HSE06 hybrid DFT gives W2Ta (space group Fd-3m, #227) (remark: doubtful: it includes the strain energy of another functional's geometry) a formation energy per atom of 0.06 eV atom⁻¹.

PET-OMat-S (machine-learned potential) predicts that Ni4VTa (space group Pmmn, #59) has a volume of 12.4 A^3/atom.

r2SCAN meta-GGA gives TaGaSrO5 (space group C2/c, #15) (+0.75% uniaxial strain along [010]) an electron effective mass of 0.71 m_e.

HSEsol predicts that Al3Ag3Co2 (space group P4/mmm, #123) has a total magnetic moment per atom of 0.34 μ_B/atom.

DFT (PBEsol) gives MoSiC2 (space group P-4m2, #115) (at 5 GPa) a volume of 11.4 A^3/atom.

DFT-LDA predicts that AlCo5 (space group P4/mmm, #123) has a total magnetic moment per atom of 1.14 μ_B/atom.

DFT (PBEsol) gives Ni2Fe2Mn3 (space group Imm2, #44) (at 20 GPa) (remark: doubtful) a volume of 9.6 A^3/atom.

DFT (PBEsol) gives CdKRbTe (space group F-43m, #216) a lowest optical phonon frequency at Γ (imaginary shown as negative) of 43.02 cm^-1, a direction-averaged optical dielectric constant of 7.748, a long-wavelength refractive index n∞ averaged over polarisation directions of 2.784 and a Δn (ne − no) of 0.000.

MVS predicts that TiRh3 (space group Pm-3m) (+1.2% biaxial strain in the (110) plane) (remark: doubtful: the k-mesh, or the interpolation on it, may be too coarse) has a near-Fermi-level density of states (DOS, window half-width ≈ 0.2 eV) of 0.964 states/eV per atom.

HSE06+D3(BJ) gives C9H5F3MoO3 (space group P1, #1) (at 8 GPa) a lowest optical phonon frequency at Γ (imaginary shown as negative) of 61.46 cm^-1.

r2SCAN meta-GGA predicts that Cd4Te3S (space group Pm-3m) has a calculated band gap of 0.00 eV.

HSE06+D3 predicts that La2Te2S (space group R-3m) (+3% biaxial strain in the (0001) plane) has a volume of 37.0 A^3/atom.